[a mean-field microkinetic model on rev-vdW-DF2 (worse than guessing on published processes)] IrF6/CH3OH thermal ALD process for Ir on Ir(211), doses: 10 Pa for 2 s then 100 Pa for 10 s, with 5 s purges (remark: this model missed its lab check; every site acts as a step edge in the model; whether it grows is reversed if a metal atom can join or leave the film with one halogen; etching; that may be false, as this functional puts deposition too far uphill): net growth per cycle (GPC) of Ir at 200 °C = -45 atoms/nm², net growth per cycle (GPC) of Ir at 300 °C = -2400 atoms/nm², net growth per cycle (GPC) of Ir at 400 °C = -18000 atoms/nm²